Calculated properties

isolated-molecule (gas-phase) reaction Ta(N(CH<sub>3</sub>)<sub>2</sub>)5 + HI → Ta(N(CH<sub>3</sub>)<sub>2</sub>)4I + HN(CH<sub>3</sub>)<sub>2</sub> by ωB97M-V//ωB97X-D3(BJ) (remark: this method missed its lab check on transition metals' reaction enthalpies) → reaction enthalpy at 298 K -88.9 kJ/mol, Gibbs energy of reaction at 100 °C and 1 bar -107.5 kJ/mol, Gibbs energy of reaction at 200 °C and 1 bar -111.4 kJ/mol, Gibbs energy of reaction at 300 °C and 1 bar -114.9 kJ/mol, Gibbs energy of reaction at 400 °C and 1 bar -118.0 kJ/mol
the gas-phase protolysis ZrF4 + (CH3)2NNH2 → Zr(CH3N(CH3)NH)F3 + HF by PW6B95-D3(BJ)//ωB97X-D3(BJ) (remark: the same calculation in ωB97M-V missed its lab check on transition metals' reaction enthalpies) → reaction enthalpy at 298 K 48.2 kJ/mol
gas-phase reaction PtF<sub>6</sub> + HI → PtF<sub>5</sub>I + HF by PW6B95-D3(BJ)//ωB97X-D3(BJ) (remark: the same calculation in ωB97M-V missed its lab check on transition metals' reaction enthalpies; strong spin-orbit coupling is left out) → reaction enthalpy at 298 K -196.8 kJ/mol
gas-phase reaction MoH<sub>2</sub>Cl<sub>2</sub> + H<sub>2</sub> → MoH<sub>3</sub>Cl + HCl by r²SCAN-D4//ωB97X-D3(BJ) (remark: the same calculation in ωB97M-V missed its lab check on transition metals' reaction enthalpies) → reaction enthalpy at 298 K 147.4 kJ/mol
the gas-phase ligand exchange Hf(C2H5)Cl3 + Zn(C2H5)2 → Hf(C2H5)2Cl2 + Zn(C2H5)Cl by CCSD(T)//ωB97X-D3(BJ) (remark: not checked against measurements) → reaction enthalpy at 298 K 39.5 kJ/mol
gas-phase reaction of IrH(PF<sub>3</sub>)<sub>3</sub> with N<sub>2</sub>H<sub>4</sub> giving the oxidative-addition product IrH(NH<sub>2</sub>)<sub>2</sub>(PF<sub>3</sub>)<sub>3</sub> by r²SCAN-D4//ωB97X-D3(BJ) (remark: the same calculation in ωB97M-V missed its lab check on transition metals' reaction enthalpies; a species has a lower, rearranged form; strong spin-orbit coupling is left out; a species is a high-lying triplet, not what would really form) → reaction enthalpy at 298 K 70.3 kJ/mol
gas-phase ligand exchange Sc(MeCp)3 + AlCl3 → Sc(MeCp)2Cl + Al(MeCp)Cl2 by r²SCAN-D4//ωB97X-D3(BJ) (remark: not checked against measurements) → reaction enthalpy at 298 K -57.9 kJ/mol
gas-phase reaction Ru(TMM)(CO)<sub>2</sub> + N<sub>2</sub>H<sub>4</sub> → Ru(NH<sub>2</sub>)<sub>2</sub>(TMM)(CO)<sub>2</sub>, tmm: trimethylenemethane by r²SCAN-D4//ωB97X-D3(BJ) (remark: the same calculation in ωB97M-V missed its lab check on transition metals' reaction enthalpies; a species has a lower, rearranged form; the path may end in a higher isomer of the product) → reaction enthalpy at 298 K 2.9 kJ/mol
silylation reaction SiHCl<sub>3</sub> + Rh(acac)(cod) → Hacac + Rh(SiCl<sub>3</sub>)(cod) in the gas phase, Hacac: acetylacetone (enol), acac: acetylacetonate, cod: 1,5-cyclooctadiene by PBE0-D3(BJ)//ωB97X-D3(BJ) (remark: not checked against measurements; an atom bridges the metal and another atom in the product) → reaction enthalpy at 298 K 68.2 kJ/mol
the gas-phase protolysis SiCl(OH)3 + H2O → Si(OH)4 + HCl by CCSD(T)//ωB97X-D3(BJ) → reaction enthalpy at 298 K -18.8 kJ/mol
gas-phase insertion reaction of GeH2 with PtCl2(CO)2 giving Pt(GeH2Cl)Cl(CO)2 by PBE0-D3(BJ)//ωB97X-D3(BJ) (remark: the same calculation in ωB97M-V missed its lab check on transition metals' reaction enthalpies) → reaction enthalpy at 298 K -274.9 kJ/mol
gas-phase silylation reaction GaF<sub>3</sub> + Si<sub>2</sub>Cl<sub>6</sub> → Ga(SiCl<sub>3</sub>)F<sub>2</sub> + SiCl<sub>3</sub>F by ωB97M-V//ωB97X-D3(BJ) (remark: not checked against measurements) → reaction enthalpy at 298 K -100.7 kJ/mol, Gibbs energy of reaction at 100 °C and 1 bar -107.9 kJ/mol, Gibbs energy of reaction at 200 °C and 1 bar -109.9 kJ/mol, Gibbs energy of reaction at 300 °C and 1 bar -112.1 kJ/mol, Gibbs energy of reaction at 400 °C and 1 bar -114.2 kJ/mol
exchange reaction RhF<sub>6</sub>(g) + Ga(CH<sub>3</sub>)<sub>3</sub>(g) → Rh(CH<sub>3</sub>)F<sub>5</sub>(g) + Ga(CH<sub>3</sub>)<sub>2</sub>F(g) by CCSD(T)//ωB97X-D3(BJ) (remark: not checked against measurements; a large T1 diagnostic; a species has a lower, rearranged form; a species is a high-lying quartet, not what would really form) → reaction enthalpy at 298 K -213.4 kJ/mol
exchange reaction SnCl<sub>2</sub>(g) + GeH<sub>4</sub>(g) → SnHCl(g) + GeH<sub>3</sub>Cl(g) by PBE0-D3(BJ)//ωB97X-D3(BJ) (remark: not checked against measurements) → reaction enthalpy at 298 K 83.9 kJ/mol
gas-phase reaction CoCp2 + SiF(OSiH3)3 → CoCpF + Si(OSiH3)3(cyclo[CHCHCHCHCH]), second reactant: a molecular model of a fluoride; surface modeled: silica by r²SCAN-D4//ωB97X-D3(BJ) (remark: not checked against measurements) → reaction enthalpy at 298 K 223.7 kJ/mol
the gas-phase protolysis InCl2F + HCl → InCl3 + HF by ωB97M-V//ωB97X-D3(BJ) → reaction enthalpy at 298 K -53.2 kJ/mol, Gibbs energy of reaction at 100 °C and 1 bar -48.1 kJ/mol, Gibbs energy of reaction at 200 °C and 1 bar -46.6 kJ/mol, Gibbs energy of reaction at 300 °C and 1 bar -45.2 kJ/mol, Gibbs energy of reaction at 400 °C and 1 bar -43.7 kJ/mol
exchange reaction InHCl<sub>2</sub>(g) + AlH<sub>3</sub>(g) → InH<sub>2</sub>Cl(g) + AlH<sub>2</sub>Cl(g) by PBE0-D3(BJ)//ωB97X-D3(BJ) (remark: not checked against measurements) → reaction enthalpy at 298 K -56.0 kJ/mol
exchange reaction ScBr<sub>3</sub>(g) + SiCl<sub>4</sub>(g) → ScBr<sub>2</sub>Cl(g) + SiBrCl<sub>3</sub>(g) by PBE0-D3(BJ)//ωB97X-D3(BJ) (remark: not checked against measurements) → reaction enthalpy at 298 K 7.0 kJ/mol
the gas-phase oxidative addition RuCl2(CO)2 + HI → RuHCl2I(CO)2 by ωB97M-V//ωB97X-D3(BJ) (remark: this method missed its lab check on transition metals' reaction enthalpies) → reaction enthalpy at 298 K 13.4 kJ/mol, Gibbs energy of reaction at 100 °C and 1 bar 67.7 kJ/mol, Gibbs energy of reaction at 200 °C and 1 bar 82.6 kJ/mol, Gibbs energy of reaction at 300 °C and 1 bar 97.3 kJ/mol, Gibbs energy of reaction at 400 °C and 1 bar 112.0 kJ/mol
abstraction reaction SiCl(CH<sub>3</sub>)<sub>3</sub> + GeH<sub>3</sub> → Si(CH<sub>3</sub>)<sub>3</sub> + GeH<sub>3</sub>Cl in the gas phase by PBE0-D3(BJ)//ωB97X-D3(BJ) → reaction enthalpy at 298 K 79.0 kJ/mol
gas-phase reaction SnH(CH<sub>3</sub>)<sub>3</sub> + H<sub>2</sub> → SnH<sub>2</sub>(CH<sub>3</sub>)<sub>2</sub> + CH<sub>4</sub> by r²SCAN-D4//ωB97X-D3(BJ) → reaction enthalpy at 298 K -33.4 kJ/mol
gas-phase reaction TiCl<sub>4</sub> + CH<sub>3</sub>CH<sub>2</sub>OH → Ti(CH<sub>3</sub>CH<sub>2</sub>O)Cl<sub>3</sub> + HCl by ωB97M-V//ωB97X-D3(BJ) (remark: this method missed its lab check on transition metals' reaction enthalpies) → reaction enthalpy at 298 K -25.6 kJ/mol, Gibbs energy of reaction at 100 °C and 1 bar -25.3 kJ/mol, Gibbs energy of reaction at 200 °C and 1 bar -24.3 kJ/mol, Gibbs energy of reaction at 300 °C and 1 bar -23.3 kJ/mol, Gibbs energy of reaction at 400 °C and 1 bar -22.2 kJ/mol
gas-phase ligand exchange Cu(dmap)2 + SiH(CH3)3 → CuH(dmap) + Si(CH3)3(OCH(CH2N(CH3)2)(CH3)), dmap: 1-dimethylamino-2-propoxide by PBE0-D3(BJ)//ωB97X-D3(BJ) (remark: not checked against measurements) → reaction enthalpy at 298 K 39.7 kJ/mol
gas-phase ligand exchange CuCl + Si(CH3)3(N(CH3)2) → Cu(N(CH3)2) + SiCl(CH3)3 by PW6B95-D3(BJ)//ωB97X-D3(BJ) (remark: not checked against measurements) → reaction enthalpy at 298 K 89.3 kJ/mol
the gas-phase abstraction CuI + SiCl3 → Cu + SiCl3I by PBE0-D3(BJ)//ωB97X-D3(BJ) (remark: the same calculation in ωB97M-V missed its lab check on transition metals' reaction enthalpies) → reaction enthalpy at 298 K -32.3 kJ/mol
exchange reaction Mo(CH<sub>3</sub>)F<sub>5</sub>(g) + Al(CH<sub>3</sub>)<sub>3</sub>(g) → Mo(CH<sub>3</sub>)<sub>2</sub>F<sub>4</sub>(g) + Al(CH<sub>3</sub>)<sub>2</sub>F(g) by r²SCAN-D4//ωB97X-D3(BJ) (remark: not checked against measurements) → reaction enthalpy at 298 K -94.5 kJ/mol
GaF<sub>3</sub> + Al(N(CH<sub>3</sub>)<sub>2</sub>)3 → Ga(N(CH<sub>3</sub>)<sub>2</sub>)F<sub>2</sub> + Al(N(CH<sub>3</sub>)<sub>2</sub>)2F (ligand exchange, gas phase) by PW6B95-D3(BJ)//ωB97X-D3(BJ) (remark: not checked against measurements) → reaction enthalpy at 298 K -81.8 kJ/mol
protonolysis reaction WO(OH)2F2(g) + H2O(g) → WO(OH)3F(g) + HF(g) by PW6B95-D3(BJ)//ωB97X-D3(BJ) (remark: the same calculation in ωB97M-V missed its lab check on transition metals' reaction enthalpies) → reaction enthalpy at 298 K 27.7 kJ/mol
the gas-phase oxidative addition Mo(CH2CHCHCH2)2 + Si2H6 → Mo(CH2CHCHCH2)2(SiH3)2 by PBE0-D3(BJ)//ωB97X-D3(BJ) (remark: the same calculation in ωB97M-V missed its lab check on transition metals' reaction enthalpies; a species has a lower, rearranged form; the bond is only partly broken in the product) → reaction enthalpy at 298 K -152.7 kJ/mol
addition channel of the gas-phase MoOCl<sub>4</sub> + HF reaction leading to Mo(OH)Cl<sub>4</sub>F by PW6B95-D3(BJ)//ωB97X-D3(BJ) (remark: not checked against measurements) → reaction enthalpy at 298 K 54.2 kJ/mol
the gas-phase ligand exchange Sb(N(CH3)2)3 + Al(CH3)3 → Sb(N(CH3)2)2(CH3) + Al(N(CH3)2)(CH3)2 by ωB97M-V//ωB97X-D3(BJ) (remark: not checked against measurements) → reaction enthalpy at 298 K -64.0 kJ/mol, Gibbs energy of reaction at 100 °C and 1 bar -66.7 kJ/mol, Gibbs energy of reaction at 200 °C and 1 bar -68.0 kJ/mol, Gibbs energy of reaction at 300 °C and 1 bar -69.3 kJ/mol, Gibbs energy of reaction at 400 °C and 1 bar -70.7 kJ/mol
the gas-phase oxidative addition NbHCp2 + SiH2Cl2 → NbH2(SiHCl2)Cp2 by ωB97M-V//ωB97X-D3(BJ) (remark: this method missed its lab check on transition metals' reaction enthalpies) → reaction enthalpy at 298 K -158.5 kJ/mol, Gibbs energy of reaction at 100 °C and 1 bar -83.2 kJ/mol, Gibbs energy of reaction at 200 °C and 1 bar -62.9 kJ/mol, Gibbs energy of reaction at 300 °C and 1 bar -42.6 kJ/mol, Gibbs energy of reaction at 400 °C and 1 bar -22.5 kJ/mol